Crystal, Space group, System, Functional, Remark, Result
decomposition of surface-bound H2 to 2 surface-bound hydrogen atoms on Mo(321) already carrying 10.8 F per nm², -, slab area 1.11 × 10⁻¹⁴ cm² per cell, harmonic transition-state theory on RPBE//rev-vdW-DF2, -, "base-10 logarithm of the forward reaction rate constant in s⁻¹ at 200 °C 4.4; base-10 logarithm of the forward reaction rate constant in s⁻¹ at 300 °C 5.4; base-10 logarithm of the forward reaction rate constant in s⁻¹ at 400 °C 6.1; log10 of the reverse rate coefficient in s⁻¹ per surface site at 300 °C, for unit coverages of the reacting species 6.2; log10(reaction probability per collision from the gas) at 300 °C, site blocking by the layer ignored -7.3"
gas-phase MoBr(CO)2⁺ production via e⁻ + MoBr(CO)3 → MoBr(CO)2⁺ + CO + 2e⁻, -, -, ωB97M-V//ωB97X-D3(BJ), not checked against measurements; a ground state's spin is unsure, thermochemical reaction threshold ΔE(0 K) 9.43 eV
zinc-blende InP, F-43m, "Zr on In's site, charge +1, no free-carrier scattering, 1e20 defects/cm³", HSE06 (partly with r2SCAN force constants) + T-matrix and Boltzmann transport, the same calculation in r2SCAN missed its lab check on dopants that give free carriers; the defect's scattering is probably a little low, LTC at 300 K with the defect modelled solely by changes in interatomic force constants 34.8 W/(m·K)
(-111)-oriented monoclinic HfO2 after surface hydroxylation (2.3 × 10¹⁴ terminal and 2.3 × 10¹⁴ bridging OH groups/cm²), -, "surface O atom (bonded to H and Hf, and to Zr of the adsorbate; 0.1 Å above the adsorbate-free surface's top heavy atom) beside the adsorbed product of the step O-H* + ZrCl4 → O-ZrCl3* + HCl, adsorption density 0.76 nm⁻²", r2SCAN on r2SCAN+rVV10 geometries, the product may have lower forms, O Bader charge (ground state) -1.34 e; atoms-in-molecules (AIM) charge on O with the core vacancy present and its charge counted -0.84 e